the reaction TiBr4* + SiCl3* → TiBr3* + SiBrCl3* on Si/Ti-terminated C54-TiSi2(131) (axes a < b < c) by rev-vdW-DF2 (remark: close to its periodic image, so may depend on the cell's size; further bonds break past the saddle) => r(Ti···Br) of the scissile bond in the transition structure 3.99 Å, forming Br-Si bond distance at the TS 3.06 Å, absolute value of the transition-state imaginary frequency, frozen slab 21 cm^-1, total net Bader charge of the adsorbed species in the TS geometry -1.11 e, ZPVE correction to the forward barrier height 0.01 eV